Computed values

Cu2InGaO4 (P-3m1); MACE-MPA-0 (machine-learned potential); frequency of the lowest Γ-point optical mode (negative values denote imaginary frequencies): 44.72 cm-1
zinc tin nitride (R3m); PET-MAD-S 1.6 (machine-learned potential); frequency of the lowest Γ-point optical mode (negative values denote imaginary frequencies): 97.57 cm-1
calcite-type vanadium borate; CHGNet 0.3.0 (machine-learned potential); frequency of the lowest Γ-point optical mode (negative values denote imaginary frequencies): 131.2 cm-1
CsCuCl2 (Cmcm); PET-MAD-S 1.6 (machine-learned potential); frequency of the lowest Γ-point optical mode (negative values denote imaginary frequencies): -56.26 cm-1
BaLi2Se2 (I4/mmm); DFT (PBE); frequency of the lowest Γ-point optical mode (negative values denote imaginary frequencies): 61.13 cm-1
LaSc4InN6 (C2/m); DFT (PBEsol); frequency of the lowest Γ-point optical mode (negative values denote imaginary frequencies): 57.36 cm-1
ordered Hf0.5Zr0.5Se2 (C2/m), (100) biaxial strain, ε = +1.5%; PET-OMat-S+D3(BJ) (machine-learned potential); frequency of the lowest Γ-point optical mode (negative values denote imaginary frequencies): 60.45 cm-1
cubic rhenium trioxide; DFT (PBE); frequency of the lowest Γ-point optical mode (negative values denote imaginary frequencies): 351.7 cm-1
elpasolite Na2LiAlH6, -2% uniaxial deformation along [110]; DFT (PBEsol); frequency of the lowest Γ-point optical mode (negative values denote imaginary frequencies): -313.6 cm-1; orientationally averaged electronic relative permittivity εr,∞: 3.775; n_avg (long-wavelength limit, mean over directions): 1.943
Fe2CoAl (P4/mmm); EAM (force field) (remark: doubtful: it relaxed to a cell whose proportions differ from the given one's by over 8%); frequency of the lowest Γ-point optical mode (negative values denote imaginary frequencies): 188.3 cm-1
B32 lithium aluminide; MACE-MPA-0 (machine-learned potential); frequency of the lowest Γ-point optical mode (negative values denote imaginary frequencies): 254.9 cm-1
Pb2AsI (Amm2); DFT (LDA); frequency of the lowest Γ-point optical mode (negative values denote imaginary frequencies): -61.13 cm-1
SrSnSe2 (R-3m); DFT (PBE); frequency of the lowest Γ-point optical mode (negative values denote imaginary frequencies): 45.04 cm-1
SnGe3Si8 (P3m1); GFN1-xTB (tight binding); frequency of the lowest Γ-point optical mode (negative values denote imaginary frequencies): 33.05 cm-1
Zn3SeTe2 (Imm2); Stillinger-Weber (force field); frequency of the lowest Γ-point optical mode (negative values denote imaginary frequencies): 76.50 cm-1
rock-salt sodium hydride, (001) plane strained biaxially by +2%, remaining dimensions unchanged; PET-OMat-S (machine-learned potential); frequency of the lowest Γ-point optical mode (negative values denote imaginary frequencies): 423.0 cm-1
ordered ZnSe0.5Te0.5 (P3m1), (11-20) biaxial strain, ε = +1.5%; DFT (LDA); frequency of the lowest Γ-point optical mode (negative values denote imaginary frequencies): 45.38 cm-1
TiNbRu4Al2 (P4/mmm); PET-OMAD-S (machine-learned potential); frequency of the lowest Γ-point optical mode (negative values denote imaginary frequencies): 154.5 cm-1
ordered W0.5Mo0.5Te2 (Pmma), -1% uniaxial deformation along [001]; rVV10; frequency of the lowest Γ-point optical mode (negative values denote imaginary frequencies): 21.68 cm-1
AlNO4 (P3_121); DFT (PBEsol); frequency of the lowest Γ-point optical mode (negative values denote imaginary frequencies): 87.66 cm-1
MgCdSSe (P3m1); DFT (PBE); frequency of the lowest Γ-point optical mode (negative values denote imaginary frequencies): 58.34 cm-1; orientationally averaged electronic relative permittivity εr,∞: 5.438; n_avg (long-wavelength limit, mean over directions): 2.332
ordered GaTe0.5Se0.5, two-dimensional (2D) nanosheet, uniaxially strained in-plane by +1%, normal to a shortest lattice vector; SevenNet-l3i5+D3(BJ) (machine-learned potential); frequency of the lowest Γ-point optical mode (negative values denote imaginary frequencies): 35.36 cm-1
wurtzite gallium nitride, (0001) biaxial strain, ε = +2%; DFT (PBEsol); frequency of the lowest Γ-point optical mode (negative values denote imaginary frequencies): 140.1 cm-1; orientationally averaged electronic relative permittivity εr,∞: 6.022; n_avg (long-wavelength limit, mean over directions): 2.454 [experiment: unstrained GaN (wurtzite, P63mc): electronic permittivity = 5.4, refractive index = 2.5]
FeB-type titanium monosilicide, +3% [010] uniaxial strain, lateral dimensions fixed; MACE-MPA-0 (machine-learned potential); frequency of the lowest Γ-point optical mode (negative values denote imaginary frequencies): 140.2 cm-1